Computed values

Crystal & Symmetry & Functional & Result \\
\hline
Ba₅GeBr₅ & C2/m, #12 & r2SCAN+rVV10 & formation energy -1.90 eV/atom \\
C₆H₁₄ClGdN₁₀O₇ & P1̄, #2 & r2SCAN+rVV10 & shear modulus 11.0 GPa; Young's modulus 28.4 GPa; Poisson ratio 0.28; density 2.31 g/cm³; hydrostatic bulk modulus 18.8 GPa; universal anisotropy index 2.8 \\